DFT results

DFT (r2SCAN) gives an O atom (bonded to 3 In and 1 Zn; 2.84 Å from the defect) at interstitial H (charge -1; as a hydroxyl; nearest metals Zn at 2.3 Å, Zn at 2.6 Å, Zn at 2.6 Å, In at 2.7 Å and Zn at 2.9 Å) in non-crystalline InGaZnO₄ formed by cooling at 3 kelvin per picosecond (remark: not checked against measurements; a learned potential made the glass; metals trap two of the electrons, and in HSE06 such forms are almost never as stable as charge +1; includes a lasting rearrangement of the glass; without the cell's charged background, about 0.2 eV higher per unit of positive charge; with the core hole its sign may differ) an initial-state O 1s core-level shift (CLS) from the mean O binding energy in the defect-free film of 0.15 eV and a ΔE_B(O 1s, initial state) with respect to the same site in the defect-free cell of 0.31 eV.